DFT results

low-density a-InGaZnO$_4$ (ρ = 4.75 g/cm³), O atom (bonded to 2 Ga and 1 Zn; 2.89 Å from the defect) at an O vacancy holding one H (charge -1; as H on metal; the missing O was bonded to 1 In, 2 Ga and 1 Zn; nearest metals Ga at 1.9 Å, Ga at 2.2 Å, In at 2.3 Å, Ga at 2.9 Å and Zn at 3.0 Å) by DFT (r2SCAN) (remark: not checked against measurements; a learned potential made the glass; metals trap two of the electrons, and in HSE06 such forms are almost never as stable as charge +1; without the cell's charged background, about 0.2 eV higher per unit of positive charge; with the core hole its sign may differ) -> initial-state oxygen 1s core-electron binding energy minus its mean value in the film without defects 0.14 eV, initial-state chemical shift of the O 1s XPS binding energy from the same atom's defect-free value -0.17 eV